Simulation summary

Crystal  Space group  Functional  Density of electronic states g(E) within roughly 0.2 eV on either side of the Fermi level [states/eV per atom]  Shear modulus (VRH average) [GPa]  VRH-averaged elastic modulus E [GPa]  Elastic stiffness coefficient c11 [GPa]  Elastic stiffness coefficient c12 [GPa]  Elastic stiffness coefficient c13 [GPa]
HfPt8  I4/mmm  DFT (PBEsol)  0.907  97.69  261.6  415.5  172.4  225.7